First-principles data

Compound & Space group & System & Functional & Remark & Result \\
\hline
ZrO$_{2}$:Ti (Pca2₁, Ti on 25% of cation sites) & - & fully relaxed (zero stress), one Zr$_{24}$Ti$_{8}$O$_{64}$ SQS realization, single ferroelectric domain, Voigt axes 1 ∥ long lattice vector and 3 ∥ P counted from fluorite & GGA-PBEsol & not checked against measurements & elastic modulus C11 207 GPa; elastic modulus C22 334 GPa; elastic modulus C33 335 GPa; elastic modulus C23 96 GPa; elastic modulus C13 40 GPa; elastic modulus C12 64 GPa \\
gas-phase dissociative electron attachment e⁻ + HfEtCl → HfCl + C2H5⁻ & - & - & PBE0-D3(BJ)//ωB97X-D3(BJ) & not checked against measurements; the spin-orbit correction may lower a closed shell slightly too much & 0 K thermochemical threshold energy 3.24 eV \\
zinc-blende SiGe & F-43m & cadmium-on-silicon substitution, chemically ordered alloy, most stable configuration at every charge state & HSE06 & the spin is unsure; not checked against measurements & V$_{rel}$ (q = 0) 12.0 Å^3; rate of change of formation energy with (001) in-plane biaxial tensile strain at charge 0 -82 meV/%; strain derivative of the defect formation energy for uniaxial stress along [110] (tensile strain positive), charge state 0, minimum over defect orientations -66 meV/%; rate of change of the formation energy with uniaxial-stress tensile strain along [110], q = 0, highest value over orientations -13 meV/% \\
amorphous multicomponent oxide with In, Ga and Zn cations in a mole ratio of 2:1:2 & - & O atom (bonded to 2 In and 2 Zn at 1.94 to 2.23 Å), defect-free quenched configuration #4 & HSE06 on r²SCAN geometries & such values missed their lab check; a learned potential made the glass & electric quadrupole coupling constant C_Q of the O-17 nucleus 1.71 MHz \\
product complex of the gas-phase reaction Si(CH3)3(NHSi(CH3)3) + Si(OH)(OSiH3)3 → Si(OH)(CH3)3 + Si(CH3)3(NHSi(OSiH3)3) & - & singlet; second reactant: a molecular model of a lone silanol; surface modeled: silica & ωB97M-V//ωB97X-D3(BJ) & not checked against measurements & enthalpy change from the free reactants at 298 K -46.0 kJ mol⁻¹ \\
the gas-phase reaction [Al(tBu)3]2 → 2 Al(tBu)3 & - & - & r²SCAN-D4//PBE0-D3(BJ) & the dimer is a loose pair & heat of dissociation at 298 K 43.0 kJ mol⁻¹ \\
CH$_{3}$CCH on the (0001) surface of ruthenium & - & - & r²SCAN+rVV10//rev-vdW-DF2 & the same calculation in rev-vdW-DF2 missed its lab check on binding energies & harmonic-oscillator adsorption free energy at 10 Pa, 200 °C -2.13 eV; harmonic-oscillator adsorption free energy at 10 Pa, 300 °C -1.87 eV; harmonic-oscillator adsorption free energy at 10 Pa, 400 °C -1.61 eV \\
hydroxylated monoclinic ZrO2(-111), with 4.5 bridging OH per nm² & - & C atom (in C6H6N; bonded to N and 2 C) of the adsorbed product of the step OH* + aniline → NHPh* + H2O, coverage 0.75 per nm² & HSE06 ΔSCF on r²SCAN+rVV10 geometries & its lab check passed, but had no case like this; the product may have lower forms & C 1s core-level binding energy (CLBE, from the surface's pre-adsorption vacuum level, aligned to one measured peak) 290.09 eV \\
a (110) superlattice of rock-salt MgO and CaO & - & 1 and 1 cation planes in turn, stress-free, space group P4/mmm & G0W0@PBEsol on r²SCAN+rVV10 geometries & not checked against measurements & computed E$_{g}$ 5.7 eV \\
non-crystalline InGaZnO$_{4}$ formed by cooling at 270 kelvin per picosecond & - & Ga atom (bonded to 4 O; to 5 O without the defect; 2.42 Å from the defect) at an O vacancy (charge 0; the missing O was bonded to 2 In and 1 Ga; nearest metals In at 1.7 Å, In at 1.8 Å, Ga at 2.4 Å, Ga at 3.5 Å and In at 3.7 Å) & r²SCAN & such values missed their lab check; a learned potential made the glass; includes a lasting rearrangement of the glass & ⁷¹Ga quadrupolar coupling constant C_Q 46.4 MHz; η (EFG) 0.28 \\
LiF(100) & - & reaction Li* + F* + CH3CN(g) → Li vacancy + LiF(CH3CN)(g) at a top Li atom (originally bonded to 5 F), 1.18 nm² cell & rev-vdW-DF2//r²SCAN+rVV10 & not checked against measurements & ΔE$_{rxn}$ per atom removed (overall reaction) 2.96 eV \\
beta-Si$_{3}$N$_{4}$ (0001) (clean surface) & - & surface Si atom (bonded to 3 N, and to C of the adsorbate; 0.3 Å below the adsorbate-free surface's top heavy atom; one of 2 alike) beside intact adsorbed AlMe3, adsorbed at an areal density of 0.67/nm² & HSE06 ΔSCF on r²SCAN+rVV10 geometries & its lab check passed, but had no case like this; the surface is metastable, as it has a lower form; at best metastable, as a reacted form is lower & Si 2p3/2 core-level binding energy (CLBE, from the surface's pre-adsorption vacuum level, aligned to one measured peak) 106.75 eV; ΔBE(Si 2p3/2) vs. the substrate peak -0.06 eV \\